Relaxed structures from a DFT study of an O vacancy near the interface of Al2SiO5 on GaN(0001)

They can include metastable forms and reference structures, such as a clean host or a free molecule. Learned potentials proposed many of the starting structures, and made any amorphous part.

A periodic cell (Al60Ga150H8N150O151Si30, charge +1, net moment 1 μB), relaxed in HSE06:
549
Lattice="11.037 11.47 0 -11.92 11.47 0 0.5053 -0.5656 23.5528" pbc="T T T"
N 4.96 6.233 0.02
N -4.231 8.585 0.017
N -10.489 10.118 0.039
N 1.042 10.129 0.036
N -8.333 12.367 0.036
N 0.465 1.644 0.063
N 2.685 3.939 0.092
N -3.409 5.532 0.086
N -1.17 7.844 0.066
N 7.24 8.561 0.108
N 9.371 10.845 0.097
N -2.084 10.858 0.067
N 3.155 12.372 0.051
N 0.029 13.118 0.056
N 2.27 15.406 0.065
N -3.844 16.996 0.09
N -1.634 19.3 0.07
Ga -5.621 9.81 0.541
Ga -3.453 12.183 0.485
Ga -6.535 12.933 0.508
Ga 4.092 15.933 0.54
Ga 3.217 18.968 0.511
Ga -0.8 2.984 0.65
Ga 1.405 5.268 0.636
Ga -1.602 5.994 0.605
Ga -4.776 6.815 0.613
Ga 3.625 7.485 0.57
Ga -8.654 10.521 0.577
Ga 2.843 10.538 0.626
Ga 8.011 12.156 0.555
Ga 4.939 12.935 0.554
Ga -1.239 14.456 0.642
Ga -4.353 15.178 0.553
Ga 7.111 15.184 0.562
Ga -7.425 15.943 0.615
Ga 0.995 16.742 0.631
Ga -2.042 17.458 0.624
Ga 0.607 8.326 0.665
Ga -2.539 9.069 0.705
Ga 5.845 9.758 0.669
Ga -0.314 11.36 0.703
Ga -9.677 13.635 0.697
Ga 1.804 13.644 0.685
Ga -5.227 18.249 0.661
Ga 0.151 19.78 0.658
Ga -0.776 22.828 0.722
Ga -2.974 20.523 0.755
N -5.628 9.866 2.51
N -8.718 10.596 2.544
N -3.445 12.147 2.469
N 8.032 12.133 2.521
N -6.522 12.898 2.486
N 4.956 12.899 2.516
N -4.323 15.192 2.523
N 7.149 15.195 2.52
N 4.077 15.944 2.523
N 3.182 19.009 2.513
N -0.791 2.963 2.591
N 1.427 5.275 2.585
N -1.651 6.027 2.56
N -4.756 6.799 2.568
N 3.62 7.535 2.559
N 0.573 8.321 2.593
N -2.529 9.087 2.622
N 5.848 9.841 2.602
N 2.772 10.598 2.579
N -0.336 11.362 2.622
N -9.627 13.643 2.618
N 1.854 13.647 2.609
N -1.232 14.436 2.589
N -7.412 15.944 2.577
N 0.994 16.747 2.58
N -2.093 17.494 2.581
N -5.197 18.251 2.612
N 0.124 19.784 2.591
N -0.786 22.83 2.638
N -2.968 20.548 2.665
Ga 0.529 1.683 3.248
Ga 2.748 3.976 3.206
Ga -0.338 4.752 3.209
Ga -3.434 5.516 3.169
Ga 4.948 6.263 3.201
Ga 1.885 7.041 3.242
Ga -1.201 7.806 3.217
Ga -4.322 8.582 3.189
Ga 7.168 8.558 3.245
Ga -7.393 9.319 3.161
Ga 4.076 9.309 3.219
Ga -10.468 10.097 3.234
Ga 1.01 10.104 3.239
Ga -2.123 10.886 3.206
Ga 9.359 10.875 3.247
Ga -5.2 11.638 3.159
Ga 6.273 11.633 3.2
Ga -8.274 12.372 3.195
Ga 3.199 12.382 3.211
Ga 0.088 13.158 3.239
Ga -3.009 13.923 3.175
Ga 8.468 13.924 3.177
Ga -6.085 14.678 3.178
Ga 5.39 14.687 3.174
Ga 2.319 15.452 3.185
Ga -0.772 16.223 3.214
Ga -3.869 16.972 3.201
Ga 4.506 17.738 3.153
Ga 1.452 18.517 3.226
Ga -1.637 19.266 3.249
N -2.554 2.458 5.127
N -3.432 5.52 5.125
N -6.535 6.282 5.115
N -4.323 8.588 5.14
N -7.404 9.341 5.129
N -5.197 11.641 5.122
N -2.996 13.927 5.134
N -6.083 14.692 5.14
N 5.39 14.696 5.124
N 2.305 15.453 5.146
N 0.543 1.687 5.191
N 2.749 3.98 5.161
N -0.332 4.752 5.15
N 4.956 6.278 5.158
N 1.878 7.05 5.184
N -1.206 7.822 5.162
N 7.166 8.574 5.189
N 4.075 9.332 5.174
N -10.486 10.11 5.182
N 0.995 10.114 5.181
N -2.11 10.887 5.152
N 9.37 10.877 5.187
N 6.277 11.638 5.153
N -8.286 12.39 5.154
N 3.188 12.392 5.162
N 0.099 13.16 5.185
N -0.775 16.225 5.164
N -3.867 16.983 5.161
N 1.431 18.527 5.174
N -1.648 19.286 5.195
Ga -4.774 6.796 5.747
Ga 0.103 -0.097 5.829
Ga 2.315 2.202 5.809
Ga -0.788 2.97 5.774
Ga -3.881 3.733 5.752
Ga 4.512 4.502 5.792
Ga 1.434 5.261 5.79
Ga -1.661 6.029 5.755
Ga 6.716 6.786 5.799
Ga 3.649 7.548 5.823
Ga -7.833 7.563 5.789
Ga 0.563 8.332 5.811
Ga -2.554 9.094 5.766
Ga 8.93 9.087 5.818
Ga 5.838 9.848 5.808
Ga -5.65 9.858 5.778
Ga -8.718 10.608 5.812
Ga 2.76 10.609 5.824
Ga -0.343 11.374 5.811
Ga -3.437 12.15 5.78
Ga 8.045 12.154 5.789
Ga -6.524 12.911 5.774
Ga 4.949 12.92 5.775
Ga 1.87 13.675 5.803
Ga -1.23 14.441 5.779
Ga -4.318 15.199 5.781
Ga 4.069 15.978 5.765
Ga 0.995 16.738 5.788
Ga -2.101 17.498 5.796
Ga 0.117 19.804 5.832
N -0.779 2.978 7.718
N -3.885 3.737 7.701
N 1.437 5.272 7.732
N -1.652 6.036 7.695
N -4.786 6.804 7.699
N -7.84 7.573 7.74
N -2.552 9.097 7.715
N -5.658 9.868 7.737
N -3.427 12.153 7.731
N 8.054 12.165 7.73
N -6.535 12.924 7.724
N 4.934 12.938 7.716
N -1.222 14.448 7.731
N -4.317 15.204 7.743
N 4.058 15.988 7.716
N 0.994 16.753 7.739
N -2.097 17.509 7.748
N 0.096 -0.089 7.789
N 2.311 2.213 7.777
N 4.505 4.52 7.752
N 6.717 6.798 7.752
N 3.657 7.548 7.772
N 0.578 8.353 7.759
N 8.929 9.094 7.77
N 5.837 9.856 7.76
N -8.73 10.617 7.778
N 2.758 10.611 7.785
N -0.349 11.375 7.773
N 1.864 13.676 7.773
N 0.117 19.831 7.788
Ga -2.542 2.485 8.345
Ga -0.325 4.759 8.333
Ga -3.437 5.539 8.273
Ga -1.205 7.829 8.309
Ga -4.322 8.582 8.338
Ga -5.203 11.658 8.341
Ga 6.271 11.669 8.318
Ga 5.376 14.723 8.346
Ga -3.873 17.005 8.349
Ga 0.527 1.707 8.381
Ga 2.746 4.014 8.403
Ga -6.544 6.288 8.389
Ga 4.973 6.284 8.446
Ga 1.888 7.047 8.389
Ga 7.164 8.576 8.41
Ga -7.413 9.335 8.431
Ga 4.08 9.321 8.431
Ga 0.994 10.134 8.442
Ga -2.124 10.865 8.39
Ga 9.351 10.88 8.408
Ga -8.282 12.396 8.397
Ga 3.2 12.393 8.398
Ga 0.084 13.165 8.374
Ga -2.977 13.933 8.358
Ga -6.105 14.709 8.354
Ga 2.31 15.479 8.378
Ga -0.764 16.23 8.351
Ga 1.442 18.539 8.391
Ga -1.651 19.3 8.388
Ga -10.486 10.144 8.467
N -3.423 5.565 10.195
N -1.174 7.828 10.232
N 6.253 11.712 10.225
N 0.513 1.721 10.342
N -2.531 2.521 10.298
N -0.315 4.763 10.274
N 1.889 7.045 10.321
N -4.326 8.577 10.28
N -5.204 11.689 10.277
N 0.063 13.166 10.34
N -2.96 13.942 10.326
N -6.121 14.725 10.303
N 5.366 14.751 10.295
N 2.296 15.485 10.348
N -0.746 16.23 10.304
N -3.86 17.004 10.299
N 1.438 18.552 10.33
N -1.633 19.291 10.334
N 2.729 4.032 10.383
N 5.002 6.272 10.427
N 7.16 8.571 10.365
N -7.417 9.323 10.398
N 4.084 9.291 10.384
N 0.983 10.173 10.448
N -2.155 10.861 10.362
N 9.309 10.899 10.369
N -8.282 12.404 10.363
N 3.195 12.389 10.369
N 4.476 17.745 10.354
N -10.498 10.192 10.479
Ga -3.882 3.812 10.812
Ga -1.649 6.06 10.762
Ga -4.333 15.212 10.8
Ga 2.291 2.22 10.884
Ga -4.773 6.792 10.853
Ga 0.568 8.328 10.893
Ga -5.628 9.876 10.897
Ga 5.85 9.906 10.909
Ga -3.461 12.162 10.938
Ga 7.977 12.214 10.897
Ga -6.52 12.928 10.921
Ga 4.96 12.947 10.916
Ga 1.845 13.681 10.86
Ga 0.998 16.79 10.941
Ga -2.084 17.507 10.856
Ga 0.007 -0.034 11.012
Ga -0.782 3.025 10.959
Ga 4.494 4.52 11.034
Ga 1.391 5.309 11.007
Ga 6.766 6.801 11.04
Ga -2.55 9.023 10.959
Ga 8.925 9.077 11.046
Ga -0.423 11.403 11.006
Ga -1.21 14.481 10.959
Ga 4.051 15.987 11.034
Ga 0.121 19.824 10.959
Ga -7.854 7.543 11.112
Ga 3.633 7.514 11.103
Ga -8.669 10.629 11.121
Ga 2.812 10.586 11.075
H -2.336 8.75 12.452
O -1.709 5.784 12.589
O -4.666 6.44 12.645
H 9.105 8.941 12.559
O -5.44 10.225 12.634
O 6.119 10.522 12.561
O -3.921 3.885 12.671
O 0.877 8.216 12.702
O 7.872 12.641 12.742
O 1.773 13.581 12.719
O -4.356 15.153 12.675
O -2.134 17.042 12.691
O -0.386 0.421 12.844
O 2.272 2.097 12.755
O 3.507 6.954 12.835
O 3.276 10.372 12.844
O -3.551 12.447 12.835
O -6.444 13.246 12.799
O 4.992 13.347 12.772
O 0.756 16.99 12.843
O 0.427 19.769 12.781
O -0.384 3.188 12.855
O 4.234 4.183 12.911
O 1.046 5.449 12.922
O -8.171 10.71 12.904
O -0.823 11.825 12.873
O -0.809 14.638 12.874
O 3.663 15.666 12.915
O -4.763 18.004 12.886
O 3.08 18.643 12.906
Al -3.274 5.471 13.393
Al -4.796 13.588 13.432
Al 6.645 13.787 13.376
Al -3.732 16.652 13.368
Al 0.605 1.817 13.499
Al 0.168 13.246 13.482
Al -0.727 16.318 13.463
Al -0.546 4.842 13.554
Al 3.398 13.745 13.575
Al -8.011 13.776 13.561
Al 2.152 6.554 13.773
Al 9.048 11.775 13.766
Al 1.679 18.204 13.81
Al -2.374 11.542 13.856
O -3.287 9.974 14.039
Si 0.571 8.832 14.138
Si -4.977 9.988 14.115
Si 6.43 10.134 14.06
O 8.119 10.27 14.163
Si 0.085 20.422 14.221
Al -5.15 6.995 14.273
Si 2.821 10.803 14.305
Si 4.381 4.832 14.436
O 5.823 8.695 14.38
O 1.249 10.278 14.374
Si -8.584 10.929 14.428
Al 6.612 7.187 14.534
O -10.078 10.28 14.491
Si 3.762 16.25 14.457
O -2.287 4.49 14.59
O -3.363 6.943 14.591
O -0.923 8.7 14.615
O 3.017 12.359 14.559
O -1.42 20.644 14.595
O -5.51 8.593 14.697
O 5.585 5.759 14.834
O -8.352 12.512 14.787
O 5.075 17.043 14.832
Al -2.613 8.515 14.911
O 1.387 7.644 15.028
O 6.622 14.022 15.05
O -3.395 16.298 15.011
O 0.899 1.743 15.145
O 2.928 5.369 15.08
O 5.938 11.205 15.145
O -4.592 13.829 15.093
O 3.548 14.736 15.129
O -7.603 14.756 15.082
O 2.466 17.04 15.122
O 0.664 19.091 15.07
O -5.369 11.121 15.168
O 9.295 12.654 15.178
O 0.314 13.223 15.161
O -0.807 16.823 15.187
Al 8.931 9.143 15.325
O -3.838 19.125 15.346
O -0.275 5.509 15.42
O -2.082 12.019 15.468
O 3.448 10.272 15.772
O -7.906 10.356 15.863
Si -1.757 4.967 16.018
Si -2.198 16.373 16.021
Al 0.451 6.868 16.344
Al -0.409 18.341 16.418
O -2.885 9.127 16.472
Al 0.482 12.214 16.487
Al -7.978 13.664 16.505
Si 6.159 13.935 16.544
Al 4.999 11.161 16.564
Si -5.096 13.886 16.575
Al 1.171 1.201 16.704
O 8.895 10.191 16.744
Al -6.258 10.989 16.653
Al 9.035 13.278 16.681
Al 3.014 13.925 16.738
O -1.833 14.967 16.745
Al 2.587 4.727 16.849
O -6.41 12.886 16.805
O 4.799 13.016 16.811
O -1.471 3.564 16.861
O 0.645 10.499 16.861
O 1.292 15.018 16.938
O -2.285 6.092 16.965
O -10.684 10.873 16.956
Al -2.451 12.512 17.021
Al 2.267 16.581 17.018
O -2.137 17.678 17.021
O 1.426 3.408 17.088
O 2.121 12.42 17.197
O -5.354 15.314 17.207
O 6.09 15.358 17.245
O -0.818 19.837 17.239
Al 2.52 10.604 17.296
O 1.665 6.144 17.398
O -0.292 8 17.413
Al -8.844 10.736 17.42
O -9.087 12.581 17.352
O 7.386 13.129 17.389
O 0.917 17.732 17.427
O 3.934 3.791 17.586
O -4.039 13.072 17.567
Al -0.292 14.717 17.59
O -4.959 6.801 17.78
O 4.078 6.982 17.776
O -4.981 10.062 17.78
O 6.455 10.227 17.843
O -0.725 12.806 17.825
O 3.492 15.347 17.779
O 3.307 18.09 17.772
O -0.402 1.5 17.86
Al -0.038 3.343 17.927
Si -3.388 9.594 17.872
Si -0.163 21.107 17.896
O 6.771 6.818 17.979
Si 0.34 9.332 17.98
Si 8.083 9.985 18.093
O 4.067 10.776 18.108
O 1.976 9.023 18.164
O -7.269 10.779 18.22
O -2.573 11.072 18.245
O 1.446 20.634 18.213
Al -3.275 6.689 18.299
Al -3.416 18.29 18.276
Al 2.523 7.324 18.47
Al -6.454 15.534 18.548
Al 1.828 18.884 18.48
Si -6.31 6.851 18.611
Al 5.057 15.442 18.635
Si 5.38 6.972 18.721
O 8.478 8.565 18.744
O -3.153 8.383 18.904
O 8.394 11.436 19.023
Al 5.258 10.088 19.141
O -0.614 15.5 19.104
O -0.944 21.818 19.087
Al -6.074 10.031 19.249
O -0.299 10.099 19.209
Al -1.189 11.553 19.277
Al 10.108 11.799 19.296
Al 7.269 13.083 19.278
O -3.021 16.83 19.29
O -2.333 2.679 19.413
O -0.282 4.27 19.352
O -6.616 8.272 19.378
Al -4.415 13.213 19.422
O -2.803 5.401 19.453
O -2.807 14.045 19.539
O 5.266 5.541 19.581
O 5.077 8.399 19.618
O 5.802 14.089 19.565
O -5.781 14.278 19.611
O 4.852 16.963 19.579
Si -2.136 15.572 19.664
Si -1.867 4.196 19.828
O -4.831 11.532 19.96
O 2.129 7.011 20.082
O 1.613 18.451 20.089
O 5.796 11.149 20.45
O -1.245 12.352 20.886
O -0.8 0.994 20.954
O -6.106 9.99 21.093
O 7.234 13.2 21.218
O 1.403 2.557 21.298
O 2.332 4.697 21.284
O -5.076 7.401 21.308
O -1.999 7.372 21.299
O -3.429 9.843 21.342
O -10.223 11.069 21.279
O 1.289 11.096 21.282
O 0.97 14.029 21.318
O 4.154 14.058 21.336
O -1.763 15.289 21.293
O 1.88 16.183 21.31
O -2.53 18.79 21.309
O -1.472 3.816 21.41
O 6.382 7.366 21.422
O -8.546 9.048 21.382
O 3.117 9.253 21.359
O 7.927 9.792 21.377
O -4.304 13.409 21.356
O -7.333 14.031 21.433
Si 5.805 14.254 21.414
O 6.254 15.808 21.425
O -0.215 20.106 21.44
Al -5.785 5.786 21.501
O 0.354 6.027 21.495
Si 2.386 6.316 21.513
Al -6.87 8.393 21.494
O 0.397 8.605 21.456
Si -4.713 10.789 21.477
Al -2.505 13.629 21.5
Si -5.714 14.364 21.542
O -5.247 15.897 21.511
O -0.169 17.478 21.48
Si 1.989 17.807 21.509
O 3.625 18.109 21.516
Al -2.088 2.103 21.621
Al 0.432 4.212 21.553
Al 5.626 5.792 21.581
O 4.032 6.66 21.566
Al 4.676 8.367 21.583
Al 0.028 15.692 21.611
Al -3.523 8.113 21.658
Si 6.549 10.514 21.749
Al 0.829 0.981 21.764
Al 3.035 3.181 21.802
Al 7.918 8.077 21.776
Si -9.966 9.576 21.817
Si 1.63 9.621 21.816
Al 0.379 12.455 21.755
Al 2.61 14.655 21.772
Si -0.529 7.338 21.872
Si -1.044 18.774 21.866
H -2.935 4.961 22.622
H -1.586 10.218 22.603
H 9.873 10.205 22.633
H -7.869 11.817 22.57
H 3.626 11.811 22.584
H -3.381 16.451 22.625
N -4.735 11.109 23.251
N 2.31 6.492 23.39
N 6.713 11.043 23.422
N -2.457 13.392 23.407
N -5.618 14.132 23.438
N 5.893 14.078 23.361
N 1.881 17.971 23.372
N -2.045 1.895 23.481
N 0.205 4.148 23.505
N -6.836 8.703 23.478
N 4.637 8.691 23.546
N -0.219 15.626 23.537
N 5.059 17.134 23.503
